Simulation summary

PBEsol ΔSCF on r2SCAN+rVV10 geometries predicts that an F atom (bonded to C, and to Hf of the surface) of intact adsorbed CH3F on OH-terminated m-HfO2(-111) (terminal OH: 2.3 nm⁻², bridging OH: 2.3 nm⁻²) (coverage 0.76 per nm²) (remark: its lab check passed, but had no case like this) has a F 1s core-level binding energy (CLBE, from the surface's pre-adsorption vacuum level, aligned to one measured peak) of 692.51 eV.

rev-vdW-DF2//r2SCAN+rVV10 predicts that Ti(OiPr)4 adsorbed on amorphous Al2O3 with 7.2 F per nm² (coverage 0.45 per nm², intact) (remark: not checked against measurements; one small patch, and a learned potential made the glass; the surface is metastable, as it has a lower form; a bond of the surface opens) has an E_ad (negative values indicate attraction to the surface) of -2.49 eV.